Hole carriers in PtGeO₄ in #12 was studied in HSE06 + SOC, where its S (900 K, doping 1e+18 cm⁻³) equals 847 uV/K, its S (900 K, doping 1e+19 cm⁻³) equals 648 uV/K, its S (900 K, doping 1e+20 cm⁻³) equals 450 uV/K and its S (900 K, doping 1e+21 cm⁻³) equals 254 uV/K.